First-principles data

Q: What does HSE give for an Al vacancy near the interface of SiO2 deposited on the polar faces of Al0.25Ga0.75N (3.9 Å inside Al0.25Ga0.75N from its N-polar (000-1) interface with SiO2 (interface 2), bonded to 4 N) (remark: one site in one model; a metastable level; not converged with the cell's size; this method missed its lab check)?
A: The vertical CTL from q = -1 to q = -2 with respect to the Al0.25Ga0.75N VBM is 2.36 eV, the E_rel (q: -1 → -2, after the vertical transition) is 0.72 eV, the vertical CTL from q = -2 to q = -1 with respect to the Al0.25Ga0.75N VBM is 0.99 eV, the E_rel (q: -2 → -1, after the vertical transition) is 0.65 eV and the mass-weighted structural difference between the equilibrium geometries in charge states -1 and -2 is 2.2 amu^½ Å.

Q: What does HSE give for the Ga_Si defect near the interface of Si3N4 with the polar faces of Al0.25Ga0.75N (5.0 Å into the amorphous Si3N4 from interface 2, the N face, (000-1), of Al0.25Ga0.75N against Si3N4, at a site bonded to 4 N) (remark: one site in one model; this method missed its lab check; includes rebonding)?
A: The vertical CTL from q = 0 to q = -1 with respect to the Al0.25Ga0.75N VBM is 3.66 eV, the E_rel (q: 0 → -1, after the vertical transition) is 1.33 eV and the mass-weighted structural difference between the equilibrium geometries in charge states 0 and -1 is 8.9 amu^½ Å.